First-principles data

compound  space group  system  theory  remark  result
(V_O + F) near the interface of amorphous SiO2 with overlying orthorhombic Hf0.5Zr0.5O2(100)  -  3.0 Å beyond interface 1, inside orthorhombic Hf0.5Zr0.5O2  r2SCAN  one site in one model; a nearby site is lower; a lower state of another sort isn't counted; not checked against measurements  passivation reaction energy with F2 molecules as atom reservoir (exothermic if negative), Fermi level at midgap of orthorhombic Hf0.5Zr0.5O2 -5.19 eV; passivation reaction energy (negative if exothermic) from HF, releasing 1/2 H2 (Fermi level at mid-gap of orthorhombic Hf0.5Zr0.5O2) -2.38 eV
ZnO(0001) (wurtzite, hydroxylated, 5.6 bridging OH/nm²)  -  In atom (in C10H14InO4; bonded to 4 O, and to 2 O of the surface) of the adsorbed product of the step O-H* + In(acac)3 → O-In(acac)2* + Hacac, surface concentration Γ = 0.92 nm⁻²  r2SCAN ΔSCF on r2SCAN+rVV10 geometries  its lab check passed, but had no case like this; the slab has an unscreened polarization field; the slab's own field lowers the top's lines by roughly 0.2 eV against the substrate's; its calibration, in a metal, may not carry over; the product may have lower forms  E_B(In 3d5/2) (adsorbate-free surface E_vac = 0, calibrated to one experimental line) 447.77 eV
amorphous SrTiO3  -  reaction Ti-O + HCl → Ti-Cl + H-O of one molecule with one Ti-O bond, at one 1.8 Å bond picked as typical, with the attacked Ti bonded to 4 O, and the leaving O to 1 Ti and 3 Sr at angles of 109°, 114° and 124° to the bond  r2SCAN on r2SCAN+rVV10 geometries  the same calculation in r2SCAN+rVV10 missed its lab check on reaction energies; a learned potential made the glass; other bonds change too; the search is unsure in glasses with a metal; the molecule falls apart with no barrier; the attacked bond doesn't fully break; includes a lasting rearrangement of the glass  reaction energy relative to the gas-phase molecule and the pristine glass (negative = exothermic) 0.54 eV
interstitial Co in amorphous Al3O3N  -  q = -1, midgap Fermi level, mean over the most stable site in each supercell  r2SCAN  not checked against measurements; a learned potential made the glass  E_sol vs. bulk Co 4.34 eV; E_sol (ref. free Co atom) -0.28 eV
amorphous In-Zn oxide (In:Zn = 5:1)  -  O atom (bonded to 3 In and 1 Zn at 2.10 to 2.18 Å), defect-free, quenched sample 7  r2SCAN  such values missed their lab check; a learned potential made the glass  C_Q(¹⁷O) -2.32 MHz; EFG tensor asymmetry 0.86
ceria (cerium dioxide)  Fm-3m, No. 225  Cd_Ce defect  r2SCAN  -  number of unpaired electrons per defect of charge +3 1; number of unpaired electrons per defect of charge +2 0.0; number of unpaired electrons per defect of charge +1 1; number of unpaired electrons per defect of charge 0 0.0; number of unpaired electrons per defect of charge -2 0.0
Al(MeCp) adsorbed on Al-terminated D023-ZrAl3(110)  -  -  optB88-vdW//rev-vdW-DF2  the same calculation in rev-vdW-DF2 missed its lab check  E_ads (negative if bound) -1.84 eV; formation energy w.r.t. Al(s) + CH4(g) + H2(g) 5.26 eV
VSi2  P6222  C40 structure, in shear on (0001) along [01-10], other stresses relaxed  RPBE  not checked against measurements  engineering shear strain γ_m corresponding to the stress maximum 21 %